Computed values

RPBE on r2SCAN geometries run on IrO2 (P42/mnm, no. 136), vacancy-mediated W diffusion, substituting for Ir, as a complex with a vacant Ir site (remark: not checked against measurements; a lower path may be missing; activation energies built on it missed their lab check) finished: activation energy for migration in the [001] direction = 5.19 eV, maximum saddle-point energy of the dopant-moving jumps, with the lowest dopant–vacancy pair as zero = 3.82 eV
DFT-r2SCAN run on V2AlC (P63/mmc, no. 194), vacancy-mediated Si diffusion, substituting for Al, as a complex with a vacant Al site (remark: not checked against measurements; activation energies built on it missed their lab check) finished: activation energy for migration within the (001) plane = 0.91 eV, maximum saddle-point energy of the dopant-moving jumps, with the lowest dopant–vacancy pair as zero = 0.67 eV
DFT-PBEsol run on diamond-cubic Ge, K hopping between interstitial positions, path: the lowest for long-range travel, charge +1 finished: migration barrier = 1.28 eV
DFT-HSE06 run on 4H-SiC, diffusion of the Sn_Si-V_Si complex, path: the lowest for long-range travel within one plane, charge -2 (remark: not checked against measurements) finished: migration barrier = 2.99 eV
DFT-PBEsol run on the Si vacancy on Si-terminated C40 TaSi2(10-11), top atoms shifted to the lowest form found in the cut's own cell (remark: the same calculation in r2SCAN missed its lab check on pure metals' adatoms; its lowest form is 2 × Si vacancy plus Si adatom; a lower path may exist) finished: migration energy barrier in the [010] direction = 1.20 eV, diffusion activation energy Q = E_f + Em along [010], stoichiometric crystal at 300 °C = 1.62 eV, ΔE_mig (∥ [010], relative to lowest metastable state on path) = 1.19 eV, energy barrier to migration at right angles to [010] = 1.44 eV, activation energy for diffusion perpendicular to [010] (formation + migration), stoichiometric crystal at 300 °C = 1.85 eV, barrier height for diffusion across [010] (lowest metastable state on the path taken as zero) = 1.42 eV
optB86b-vdW on r2SCAN geometries run on NiSi (Pnma, no. 62), vacancy-mediated Cu diffusion, Ni sublattice, paired with V_Ni, lattice parameters b < a < c (remark: not checked against measurements; activation energies built on it missed their lab check) finished: activation energy for migration in the [010] direction = 2.33 eV, upper bound on the migration barrier for three-dimensional diffusion = 2.53 eV, maximum saddle-point energy of the dopant-moving jumps, with the lowest dopant–vacancy pair as zero = 2.33 eV
HSE06 on r2SCAN geometries run on ZrN (Fm-3m, no. 225), vacancy-mediated Ti diffusion, substituting for Zr, as a complex with a vacant Zr site (remark: not checked against measurements; a hybrid on so coarse a k-mesh is unreliable in a metal; activation energies built on it missed their lab check) finished: 3D migration barrier = 3.90 eV
DFT-PBEsol run on the Si adatom on Ru/Si-terminated CsCl-type RuSi(211), ideal cut (remark: the same calculation in r2SCAN missed its lab check on pure metals' adatoms; this ideal face wouldn't be stable in equilibrium) finished: migration energy barrier in the [01-1] direction = 1.54 eV, energy barrier to migration at right angles to [01-1] = 1.16 eV
RPBE run on Al vacancy on Al-terminated L10 TiAl(111), bulk-terminated, minimum-surface-energy termination (remark: the same calculation in r2SCAN missed its lab check on pure metals' adatoms; a lower form of the defect may exist; may include the magnetism of the slab's underside; uses lower magnetic states in which it wasn't relaxed; this ideal face wouldn't be stable in equilibrium) finished: migration energy barrier in the [1-10] direction = 0.73 eV, energy barrier to migration at right angles to [1-10] = 0.73 eV
DFT-PBEsol run on single Si adatom on the Hf/Si-terminated surface of the FeB-type HfSi(001) slab, bulk-terminated, minimum-surface-energy termination (remark: the same calculation in r2SCAN missed its lab check on pure metals' adatoms; this ideal face wouldn't be stable in equilibrium) finished: migration energy barrier in the [010] direction = 1.26 eV
DFT-PBEsol run on diffusion of the pair of substitutional S and a vacancy on Al sites in bulk CsCl-type IrAl (remark: not checked against measurements) finished: migration energy = 2.14 eV
optB86b-vdW on r2SCAN geometries run on Ta2C (P-3m1), Cu migration by the interstitial mechanism (remark: not checked against measurements) finished: activation energy for migration within the (001) plane = 3.17 eV, upper bound on the migration barrier for three-dimensional diffusion = 4.36 eV, E_sol of Cu at the highest saddle point (μ_Cu = E_bulk) = 7.27 eV
RPBE run on diffusion of the interstitial C in bulk CsCl-type RuAl (remark: not checked against measurements) finished: migration energy = 1.55 eV
DFT-PBEsol run on Al3Ta (I4/mmm), Al vacancy, D022 structure (remark: the same calculation in r2SCAN missed its lab check on diffusion in compounds) finished: migration barrier in the basal plane = 1.03 eV, Ea for diffusion in the a–b plane, formation energy included, stoichiometric material at 300 °C = 2.63 eV, diffusion barrier within the basal plane with the lowest metastable state along the pathway as the energy zero = 0.58 eV, c-axis migration barrier = 1.26 eV, c-axis diffusion activation energy Q, E_f + Em, stoichiometric composition at 300 °C = 2.86 eV
RPBE run on RhSi (P213), Si on Rh's site paired with one Rh vacancy (remark: the same calculation in r2SCAN missed its lab check on diffusion in compounds; a lower path may exist) finished: migration barrier = 2.49 eV, activation energy for diffusion (formation + migration), stoichiometric crystal at 300 °C = 6.92 eV
PBEsol on r2SCAN geometries run on MoSi2 (I4/mmm), Li migration by the vacancy mechanism, on Si's site, paired with a vacancy of Si (remark: not checked against measurements; activation energies built on it missed their lab check) finished: activation energy for migration within the (001) plane = 0.43 eV, upper bound on the migration barrier for three-dimensional diffusion = 1.82 eV, maximum saddle-point energy of the dopant-moving jumps, with the lowest dopant–vacancy pair as zero = 0.09 eV
DFT-r2SCAN run on bixbyite In2O3, diffusion of the La_In-V_In complex, path: the lowest for long-range travel, charge -3 (remark: not checked against measurements) finished: migration barrier = 2.48 eV
DFT-r2SCAN run on W (Im-3m, no. 229), vacancy-mediated Ti diffusion, substituting for W, as a complex with a vacant W site (remark: not checked against measurements) finished: 3D migration barrier = 1.93 eV, maximum saddle-point energy of the dopant-moving jumps, with the lowest dopant–vacancy pair as zero = 1.37 eV, vacancy–solute binding energy, positive for attraction = -0.08 eV
optB86b-vdW on r2SCAN geometries run on NiAl (Pm-3m, no. 221), vacancy-mediated Sn diffusion, substituting for Al, as a complex with a vacant Al site (remark: not checked against measurements; an upper bound; activation energies built on it missed their lab check) finished: 3D migration barrier = 2.04 eV, maximum saddle-point energy of the dopant-moving jumps, with the lowest dopant–vacancy pair as zero = 1.51 eV
DFT-r2SCAN run on Nb2N (P-31m), Al migration by the interstitial mechanism (remark: not checked against measurements) finished: activation energy for migration within the (001) plane = 1.86 eV, 3D migration barrier = 2.37 eV, E_sol of Al at the highest saddle point (μ_Al = E_bulk) = 6.83 eV, energy of the true interstitial relative to the lowest-energy configuration, in which it occupies a host site = 0.41 eV, interstitial migration energy Em along a path that never takes a substitutional site = 1.45 eV
DFT-r2SCAN run on CuAl2 (I4/mcm), Pd migration by the vacancy mechanism, on Al's site, paired with a vacancy of Al (remark: not checked against measurements; activation energies built on it missed their lab check) finished: activation energy for migration in the [001] direction = 0.84 eV, upper bound on the migration barrier for three-dimensional diffusion = 0.89 eV, maximum saddle-point energy of the dopant-moving jumps, with the lowest dopant–vacancy pair as zero = 0.84 eV
HSE06 on r2SCAN geometries run on NbN (P-6m2, no. 187), vacancy-mediated Ru diffusion, substituting for N, as a complex with a vacant N site (remark: not checked against measurements; a lower path may be missing; a hybrid on so coarse a k-mesh is unreliable in a metal; activation energies built on it missed their lab check) finished: activation energy for migration within the (001) plane = 3.80 eV
RPBE run on ScSi (Cmcm, no. 63), silicon-on-scandium-site plus scandium monovacancy pair (remark: the same calculation in r2SCAN missed its lab check on diffusion in compounds; its lowest form is 2 × Sc vacancy plus Si interstitial; a lower path may exist) finished: Em (∥ a) = 1.57 eV, activation energy for diffusion along a (formation + migration), stoichiometric crystal at 300 °C = 5.96 eV, diffusion barrier along [100] with the lowest metastable state along the pathway as the energy zero = 1.51 eV, saddle-point energy relative to the unreconstructed defect, along a = 1.56 eV, migration energy along the b axis = 1.85 eV, activation energy for diffusion along b (formation + migration), stoichiometric crystal at 300 °C = 6.25 eV
DFT-r2SCAN run on HfSi2 (Cmcm, no. 63), Hf vacancy (remark: this method missed its lab check on diffusion in compounds; a lower path may exist) finished: Em (∥ a) = 5.73 eV, activation energy for diffusion along a (formation + migration), stoichiometric crystal at 300 °C = 6.36 eV, migration energy along the b axis = 6.36 eV, activation energy for diffusion along b (formation + migration), stoichiometric crystal at 300 °C = 6.98 eV, c-axis migration barrier = 5.54 eV, c-axis diffusion activation energy Q, E_f + Em, stoichiometric composition at 300 °C = 6.17 eV